Calculated properties

Formula & Symmetry & Functional & N_3d(E_F) of Sc in states/(eV·Sc atom) & N_4d(E_F) of Pd in states/(eV·Pd atom) \\
\hline
ScMg₄Pd₅ & P4/mmm & r²SCAN & 0.55 & 0.19 \\